Q: What does DFT (r2SCAN) give for the (001) surface plane of orthorhombic HfZrRu2H6 in Amm2?
A: The surface energy γ is 0.82 J/m^2.

Task: estimate the DFT (r2SCAN) result for the (010) surface plane of orthorhombic AgPTe in Pnma.
Answer: surface energy γ 0.17 J/m^2

Task: estimate the DFT (r2SCAN) result for the (10-10) surface of Sr4IrO6 in R-3c.
Answer: surface energy γ 1.11 J/m^2

Q: What does r2SCAN+rVV10 give for the (110) surface plane of cubic YNiSb in F-43m (ISPIN = 1)?
A: The surface energy γ is 1.56 J/m^2.

Q: What does r2SCAN+rVV10 give for the (100) surface plane of antiperovskite Y3SnC?
A: The surface energy γ is 1.22 J/m^2.

Q: What does r2SCAN+rVV10 give for the (01-18) surface plane of rhombohedral Zr4CN3 in R-3m?
A: The surface energy γ is 1.90 J/m^2.

Q: What does DFT (r2SCAN) give for the (40-1) surface plane of monoclinic Y12Bi3PO28 in C2/m?
A: The surface energy γ is 1.03 J/m^2.

Q: What does vdW-DF3-opt2 give for the (10-17) surface plane of rhombohedral Th2C in R-3m?
A: The surface energy γ is 1.21 J/m^2.

Task: estimate the DFT (r2SCAN) result for the (11-1) surface plane of monoclinic TiNbSbO6 in Cc.
Answer: surface energy γ 0.86 J/m^2

Q: What does r2SCAN+rVV10 give for the (130) surface plane of orthorhombic Sc6SiS4 in Cmcm?
A: The surface energy γ is 1.01 J/m^2.

Task: estimate the DFT (r2SCAN) result for the (310) surface plane of orthorhombic ZrTi2O6 in Pbcn.
Answer: surface energy γ 1.33 J/m^2

Q: What does DFT (r2SCAN) give for the (110) surface of Zr3TaN2 in Cmcm?
A: The surface energy γ is 2.43 J/m^2.